Calculated properties

formula; space group; method; heat of formation [eV/atom]
Au2Sn2O3; Pmn21; r²SCAN+rVV10; -1.23
Fe2PdAg; Pmma; r²SCAN; -0.07
BaSm2Mn2Sb4; I-42d; r²SCAN; -0.78
CaThAu2Sn2; P-4m2; r²SCAN; -0.79
Rb3K(BF4)4; P-4m2; r²SCAN; -3.25
Ca2SnS4; P2/m; r²SCAN+rVV10; -1.49
PtWSe4; C2/m; r²SCAN+rVV10; -0.45
Ru2O2(SO4); Pnma; r²SCAN+rVV10; -0.99
Zr3MoN6; Cmcm; r²SCAN; -1.03
Ga9O8; C2/m; r²SCAN; -1.52
YPtCrO5; P21/c; r²SCAN+U; -2.17
Ba5Ti4Ge(BO3)10; R-3; r²SCAN+rVV10; -3.00